First-principles data

* SrCaPd2P2 [P-3m1]: r2SCAN enthalpy of formation -1.1 eV/atom
* KCu2VCl8 [P-1]: r²SCAN+rVV10 electron effective mass along a 2.2 m₀